* 2H-MoTe2 (P63/mmc), +2.25% uniaxial strain along [1-100], other dimensions held: rev-vdW-DF2 energy relative to the unstrained structure 4.586 meV/atom, stress along the uniaxial loading direction (positive for tension) 2.569 GPa
* GeSi3 (P3m1), -2.4% biaxial strain in the (0001) plane: Tersoff (force field) energy relative to the unstrained structure 15.94 meV/atom, direction-averaged in-plane stress σip (positive for tension) -5.292 GPa
* Sr2AlNbO6 (strontium aluminum niobate) (Fm-3m), ε_biax = +1% in the (001) plane: DFT (PBEsol) energy relative to the unstrained structure 2.271 meV/atom, direction-averaged in-plane stress σip (positive for tension) 3.321 GPa
* FrYSe2 (R-3m), +1.6% axial strain in the [11-20] direction: r2SCAN+SOC energy relative to the unstrained structure 1.438 meV/atom, stress along the uniaxial loading direction (positive for tension) 0.857 GPa
* Pb2Sn2SSe3 (Pmm2), -0.75% uniaxial strain along [010]: r2SCAN+SOC energy relative to the unstrained structure 0.608 meV/atom, stress along the uniaxial loading direction (positive for tension) -0.947 GPa
* Ca4ZnO5 (I4), +5.4% shear deformation between [001] and [110]: MACE-MPA-0+D3(BJ) (machine-learned potential) energy relative to the unstrained structure 8.281 meV/atom, stress in shear 3.821 GPa
* AcHgO6I (P312), +3% biaxial strain in the (10-10) plane, other dimensions held: r2SCAN meta-GGA energy relative to the unstrained structure 18.73 meV/atom, direction-averaged in-plane stress σip (positive for tension) 5.941 GPa
* palmierite-type strontium orthovanadate, ε_biax = +1.5% in the (10-10) plane: PET-MAD-S 1.6 (machine-learned potential) energy relative to the unstrained structure 3.174 meV/atom, direction-averaged in-plane stress σip (positive for tension) 2.387 GPa
* CdI2-type hafnium(IV) selenide, -1% axial strain in the [0001] direction: r2SCAN+rVV10 energy relative to the unstrained structure 0.330 meV/atom, stress along the uniaxial loading direction (positive for tension) -0.390 GPa
* CV2 (P-3m1), +2.4% axial strain in the [11-20] direction: GFN1-xTB (tight binding) energy relative to the unstrained structure 4.200 meV/atom, stress along the uniaxial loading direction (positive for tension) 4.660 GPa
* B2PAs (I-42d), ε = -4.5% along [110], all other strain components zero: r2SCAN+D3(BJ) energy relative to the unstrained structure 32.98 meV/atom, stress along the uniaxial loading direction (positive for tension) -19.70 GPa
* Si2CN4 (Aea2), +1% biaxial strain in the (001) plane, other dimensions held: DFT (PBEsol) energy relative to the unstrained structure 3.708 meV/atom, direction-averaged in-plane stress σip (positive for tension) 4.417 GPa
* RbK2InCl4 (P2/m), under biaxial strain of +1.5% in the (001) plane, other dimensions fixed: PET-OMat-S (machine-learned potential) energy relative to the unstrained structure 1.708 meV/atom, direction-averaged in-plane stress σip (positive for tension) 0.509 GPa
* MoPt2-type VPt2 (Immm), ε_biax = -1.5% in the (010) plane: PET-OMAD-S (machine-learned potential) energy relative to the unstrained structure 6.561 meV/atom, direction-averaged in-plane stress σip (positive for tension) -5.087 GPa
* trigonal barium silicide (P-3m1), ε_biax = +0.75% in the (0001) plane: PET-OMAD-S (machine-learned potential) energy relative to the unstrained structure 1.040 meV/atom, direction-averaged in-plane stress σip (positive for tension) 0.880 GPa
* Ru (elemental ruthenium), +1.5% axial strain in the [11-20] direction: PET-OMAD-S (machine-learned potential) energy relative to the unstrained structure 4.384 meV/atom, stress along the uniaxial loading direction (positive for tension) 6.986 GPa